Simulation summary

formula  system  method  remark  result
amorphous indium gallium oxide (1:2 In:Ga) with one O replaced by N  O site originally coordinated by three Ga atoms at 1.86, 1.87 and 2.06 Å  DD-PBE0  a learned potential made the glass; not checked against measurements, and a related check on crystals missed; a single hole may be bound too weakly; one site in one model  effective U parameter (correlation energy) 0.28 eV
self-trapped hole center in the peroxide configuration (q = +2) in amorphous In-Ga-Zn oxide (2:1:2 cation ratio)  localized within a few Å of an O site at the valence band maximum, originally coordinated by two In (2.02, 2.08 Å) and one Zn (2.14 Å)  HSE06 (relaxed in HSE06)  a learned potential made the glass; not checked against measurements, and a related check on crystals missed; one site in one model; includes a lasting rearrangement of the glass  effective U parameter (correlation energy) -0.61 eV
nitrogen incorporated in place of oxygen in an amorphous oxide of In, Ga and Zn in the atomic ratio 10:1:1  O site originally coordinated by three In atoms at 2.01, 2.12 and 2.14 Å  HSE06 (relaxed in HSE06)  a learned potential made the glass; not checked against measurements, and a related check on crystals missed; one site in one model  effective U parameter (correlation energy) 0.16 eV
substitutional N at the O site in amorphous In$_2$O$_3$  O site originally coordinated by three In atoms at 2.09, 2.10 and 2.17 Å  HSE  a learned potential made the glass; not checked against measurements, and a related check on crystals missed; a single hole may be bound too weakly; one site in one model  effective U parameter (correlation energy) 1.37 eV
O at an interstitial site in a-InGaZnO$_4$  site relaxing to a peroxide at q = 0, with O–Ga = 1.84 Å and O–In = 2.18 Å on one O, O–Zn = 1.98 and 2.02 Å on the other  HISS  a learned potential made the glass; not checked against measurements, and a related check on crystals missed; a single hole may be bound too weakly; one site in one model  effective U parameter (correlation energy) -0.87 eV
peroxo species hosting self-trapped holes (charge state +2) in the amorphous phase of Ga$_2$O$_3$  on atoms within a few Å of an O site at the top of the valence band, originally bonded to Ga at 1.84 Å, Ga at 1.90 Å  HSE06 (relaxed in HSE06)  a learned potential made the glass; not checked against measurements, and a related check on crystals missed; one site in one model; includes a lasting rearrangement of the glass  effective U parameter (correlation energy) -0.13 eV
O interstitial in amorphous In-Ga-Zn-O (In:Ga:Zn = 2:3:1)  at a site where it relaxes in charge state 0 to a peroxide ion, with O–In bonds of 2.16 and 2.26 Å on one O and 2.16 and 2.24 Å on the other  DD-PBE0  a learned potential made the glass; not checked against measurements, and a related check on crystals missed; a single hole may be bound too weakly; one site in one model  effective U parameter (correlation energy) -0.26 eV
amorphous indium zinc oxide (2:1 In:Zn) with one O replaced by N  O site originally coordinated by three In atoms at 2.09, 2.09 and 2.12 Å  HISS  a learned potential made the glass; not checked against measurements, and a related check on crystals missed; a single hole may be bound too weakly; one site in one model; includes a lasting rearrangement of the glass  effective U parameter (correlation energy) -0.01 eV
(O$_2$)_i in amorphous In–Ga–Zn–O (In:Ga:Zn = 1:3:2)  site: beside a void, form at q = 0: triplet O$_2$, metal bonds: none on either O  HSE06 (relaxed in HSE06)  a learned potential made the glass; not checked against measurements, and a related check on crystals missed; one site in one model  effective U parameter (correlation energy) 0.20 eV
•Si≡O_3 centre near the Si(110)/SiO$_2$ interface (model 2)  depth in a-SiO$_2$ = 3.5 Å, relative to interface 1  TASK  one site in one model; not converged with the cell's size; the same calculation in HSE06 missed its lab check  effective correlation energy U (negative for negative-U behavior), charge state 0 1.86 eV
interstitial H near the Si$_3$N$_4$/Si(001) interface  0.3 Å on the Si side of interface 2, coordinated by 1 N at charge +1 and by 1 Si at charge -1  TASK  one site in one model; the H stays a proton, with its electrons on the stack's own atoms; the same calculation in HSE06 missed its lab check  effective correlation energy U (negative for negative-U behavior), charge state 0 -0.78 eV
interstitial O in amorphous In-Ga-Zn oxide (In:Ga:Zn = 3:1:1)  at a site where it rests at charge 0 as a peroxide ion, with O bonded to Ga at 2.08 Å, In at 2.11 Å, and O bonded to In at 2.18 Å, In at 2.24 Å, In at 2.43 Å  HISS  a learned potential made the glass; not checked against measurements, and a related check on crystals missed; a single hole may be bound too weakly; one site in one model; a lower form of another sort isn't counted  effective U parameter (correlation energy) -0.30 eV
near-interfacial V_O in a stack of nitrided SiO$_2$ on the polar basal planes of 4H-SiC  SiO$_2$/Si-face 4H-SiC(0001) after nitridation, within the amorphous SiO$_2$ layer 0.9 Å from interface 1, bonded neighbors of the site: 2 Si  HSE  one site in one model; this method missed its lab check  effective correlation energy U (negative for negative-U behavior), charge state +1 -0.43 eV
interstitial O in amorphous In-Ga-Zn oxide (In:Ga:Zn = 1:1:4)  at a site where it rests at charge 0 as a peroxide ion, with O bonded to Zn at 2.02 Å, Zn at 2.06 Å, In at 2.62 Å, and O bonded to Zn at 2.03 Å, Zn at 2.05 Å, Zn at 2.10 Å  DD-PBE0  a learned potential made the glass; not checked against measurements, and a related check on crystals missed; a single hole may be bound too weakly; one site in one model  effective U parameter (correlation energy) -0.47 eV
(O$_2$)_i in amorphous In–Ga–Zn–O (In:Ga:Zn = 1:3:6)  mean over sites next to voids  HSE06 (relaxed in HSE06)  a learned potential made the glass; not checked against measurements, and a related check on crystals missed  effective U parameter (correlation energy) 0.05 eV
amorphous gallium zinc oxide (2:1 Ga:Zn) with one O replaced by N  O site originally coordinated by three Ga atoms at 1.86, 1.92 and 2.02 Å  r²SCAN  a learned potential made the glass; not checked against measurements, and a related check on crystals missed; a single hole may be bound too weakly; one site in one model; includes a lasting rearrangement of the glass  effective U parameter (correlation energy) 0.37 eV
O interstitial in amorphous In-Ga-Zn-O (In:Ga:Zn = 1:1:2)  at a site where it rests at charge 0 as a peroxide ion, with O bonded to Ga at 2.13 Å, Zn at 2.16 Å, In at 2.22 Å, and O bonded to Ga at 1.91 Å, Zn at 2.10 Å, Zn at 2.11 Å  HSE06 (relaxed in HSE06)  a learned potential made the glass; not checked against measurements, and a related check on crystals missed; one site in one model; includes a lasting rearrangement of the glass  effective U parameter (correlation energy) -0.57 eV
extra H atom at an interstitial site near the amorphous Al$_2$O$_3$/amorphous In$_3$GaZn$_2$O$_8$ interface  within amorphous In$_3$GaZn$_2$O$_8$, 0.5 Å off interface 1, attached to 1 O in charge state q = +1, to 1 In and 1 Zn in charge state q = -1  HISS  one site in one model; its depth differs with its charge; the same calculation in HSE06 missed its lab check  effective correlation energy U (negative for negative-U behavior), charge state 0 -3.64 eV
an O vacancy near the interface of amorphous Al2O3 on amorphous InGaZnO4  4.3 Å into the amorphous Al2O3 from interface 1, at a site bonded to 4 Al  HISS  one site in one model; includes a wider rearrangement of the stack; a lower structure may be missing; the same calculation in HSE06 missed its lab check  effective correlation energy U (negative for negative-U behavior), charge state +1 0.07 eV
self-trapped holes (a peroxide at charge +2) in amorphous In-Zn oxide (In:Zn = 1:3)  on atoms within a few Å of an O site at the top of the valence band, originally bonded to Zn at 1.91 Å, Zn at 1.93 Å, Zn at 1.97 Å, Zn at 2.18 Å  r²SCAN  a learned potential made the glass; not checked against measurements, and a related check on crystals missed; a single hole may be bound too weakly; one site in one model; the holes would rather be in the valence band  effective U parameter (correlation energy) 0.01 eV
amorphous indium zinc oxide (5:1 In:Zn) with one O replaced by N  O site originally coordinated by three In atoms at 2.04, 2.11 and 2.15 Å  r²SCAN  a learned potential made the glass; not checked against measurements, and a related check on crystals missed; a single hole may be bound too weakly; one site in one model; the holes would rather be in the valence band  effective U parameter (correlation energy) 0.87 eV
self-trapped hole center in the peroxide configuration (q = +2) in amorphous In-Ga-Zn oxide (2:1:1 cation ratio)  on atoms within a few angstroms of one oxygen site at the valence band top, originally bonded to zinc at 1.90 Å, gallium at 1.97 Å and indium at 2.05 Å  HSE  a learned potential made the glass; not checked against measurements, and a related check on crystals missed; a single hole may be bound too weakly; one site in one model  effective U parameter (correlation energy) -0.54 eV
N3≡Ga• dangling bond near the Al$_2$O$_3$/Al$_{0.25}$Ga$_{0.75}$N(0001) interface  in the Al$_{0.25}$Ga$_{0.75}$N, 0.8 Å away from interface 1 with Al$_2$O$_3$, gallium face (0001)  TASK  one site in one model; the same calculation in HSE06 failed its lab check on Si and SiC  effective correlation energy U (negative for negative-U behavior), charge state 0 0.61 eV
interstitial H near the interface of pseudomorphic Si$_{0.75}$Ge$_{0.25}$ on Si(001)  8.3 Å deep in Si$_{0.75}$Ge$_{0.25}$ from interface 1, bonded to 2 Si in the +1 charge state and to 1 Si in the -1 state  TASK  one site in one model; the same calculation in HSE06 missed its lab check  effective correlation energy U (negative for negative-U behavior), charge state 0 -0.40 eV